We ran LAK on r²SCAN geometries on a Ga atom (bonded to 4 O; 3.37 Å from the defect) at an O vacancy holding one H (charge -1; as H on metal; the missing O was bonded to 1 In and 2 Zn; nearest metals Zn at 1.2 Å, In at 1.9 Å, Zn at 2.1 Å, Ga at 3.1 Å and Zn at 3.7 Å) in InGaZnO4 (amorphous, low density, 5.53 g/cm³) (remark: such values missed their lab check; a learned potential made the glass; metals trap two of the electrons, and in HSE06 such forms are almost never as stable as charge +1; includes a lasting rearrangement of the glass; the sign means little, as η is near 1) and found that its quadrupole coupling C_Q of ⁷¹Ga is -19.5 MHz.